Computed values

| crystal | symmetry | case | functional | remark | interaction energy of the pair (negative for attraction) [eV] |
|---|---|---|---|---|---|
| AlPd11Sn4 | #38 | short dopant–dopant distance | HSE06 | doubtful: it includes the strain energy of another functional's geometry | 0.690 |
| Ca3Ta3WN7Cl | #8 | middle pair | PBEsol | doubtful: the cells may differ in a second way, such as a distortion that only some of them made, so their differences needn't come from the stated change | -2.958 |
| NaHg5S6 | P1 | far pair | MS-PBEl | doubtful: it includes the strain energy of another functional's geometry | -0.521 |
| Ti15Te10Br2 | Cm | close pair | PET-OMAD-S (machine-learned potential) | - | -0.016 |
| Mg2Zr4In9Pb | #8 | middle pair | optB88-vdW | doubtful: it includes the strain energy of another functional's geometry | -0.095 |
| Sn5PbSiO8 | #115 | middle pair | HSE06 | doubtful: the cells may differ in a second way, such as a distortion that only some of them made, so their differences needn't come from the stated change | 0.044 |
| Tl5HgNb2S8 | #5 | middle pair | LDA | doubtful: it includes the strain energy of another functional's geometry | -0.732 |
| NbSi7N8O4 | P1 | far pair | MACE-MPA-0 (machine-learned potential) | doubtful: the cell isn't fully relaxed | -0.427 |
| Zr4IrPt7Ag4 | #12 | short dopant–dopant distance | PBEsol | doubtful | 0.007 |
| MnRu7Si4 | #8 | short dopant–dopant distance | HSE06 | doubtful: it includes the strain energy of another functional's geometry | -0.064 |
| Ag4Zn2Sn2S2Te5I | #1 | short dopant–dopant distance | rVV10+U | doubtful: it includes the strain energy of another functional's geometry | -0.255 |
| Na4Ca2Ge2ICl11 | P1 | close pair | LDA | doubtful: it includes the strain energy of another functional's geometry | 0.054 |
| Mg2Zn5CdSe8 | #111 | middle pair | PBEsol | - | -0.038 |
| Ga2Al4P5Se | #8 | short dopant–dopant distance | r2SCAN-L | doubtful: it includes the strain energy of another functional's geometry | 0.162 |
| FeCo11Ni3Cu3 | Cm | close pair | PET-OMat-S (machine-learned potential) | - | 0.063 |
| Sc2Mo2Cr7Co | #35 | short dopant–dopant distance | PET-OMat-S (machine-learned potential) | - | -0.047 |
| Sr9Al8SnSi18 | P1 | middle pair | r2SCAN | doubtful | 0.136 |
| YCd7Se8 | #123 | far configuration | PBEsol | doubtful | 0.826 |
| Ga2Al9InP6Sb6 | #6 | far configuration | PBEsol | - | 0.012 |
| In3TiGa5Sb9 | #1 | short dopant–dopant distance | PBEsol | - | -0.059 |
| Nb2Sn4S6Se5Cl | Cm | close pair | HSE06+D3(BJ) | doubtful: it includes the strain energy of another functional's geometry | -0.296 |
| GaAl3B4CN7 | #1 | middle pair | PET-OMat-S+D3(BJ) (machine-learned potential) | doubtful: the cells may differ in a second way, such as a distortion that only some of them made, so their differences needn't come from the stated change | -3.743 |
| NbNi17 | #187 | far configuration | OFR2 | doubtful: it includes the strain energy of another functional's geometry | -0.315 |
| Ta6SbAs8P3 | #8 | middle pair | r2SCAN | doubtful: the reference from which the result counts may be unsound | -0.127 |
| Hf3Ti3TeS5Se6 | #157 | short dopant–dopant distance | SevenNet-0 (machine-learned potential) | doubtful: it includes the strain energy of another functional's geometry | 0.124 |
| In3Ga2AlGeSb5 | Fmm2 | middle pair | optB86b-vdW | doubtful: it includes the strain energy of another functional's geometry | -0.012 |
| PtAu5Zn2 | #166 | far configuration | HSE06 | doubtful: it includes the strain energy of another functional's geometry | -0.233 |
| Bi3Sb3O3AsS5 | Cmm2 | middle pair | TM | doubtful: it includes the strain energy of another functional's geometry | 1.013 |
| Ga2Al10SiAs5Sb6 | Cm | close pair | LDA | doubtful: it includes the strain energy of another functional's geometry | -0.018 |
| Nb24Te7Br | #47 | middle pair | r2SCAN | doubtful | 0.005 |
| BeAl6P2As5 | C2 | close pair | PBEsol | doubtful: the cell, or its vacuum, may be too small for this result | 0.064 |
| Ta5MoIr6 | Cm | close pair | HSE06 | doubtful: it includes the strain energy of another functional's geometry | 0.171 |